First-principles data

When B1 lanthanum monosulphide is calculated with HSEsol (remark: the same as its TO mode, since it is a metal in this method), the Γ-point LO phonon wavenumber is 274 cm⁻¹.
When rock salt europium monotelluride is calculated with r2SCAN+D4 (remark: the same as its TO mode, since it is a metal in this method), the Γ-point LO phonon wavenumber is 113 cm⁻¹. When EuTe (phase not stated) is measured, the zone-centre LO phonon is 145 cm⁻¹ (1.8 K, resonant Raman scattering).
We ran revPBE+D3 on chalcopyrite copper thiogallate (remark: the highest of several in any direction) and found that its Γ-point LO phonon wavenumber is 396 cm⁻¹.
When BiTeI (bismuth tellurium iodide) (space group No. 156) is calculated with RPBE (remark: it relaxed far from the starting structure; the highest of several in any direction), the Γ-point LO phonon wavenumber is 142 cm⁻¹.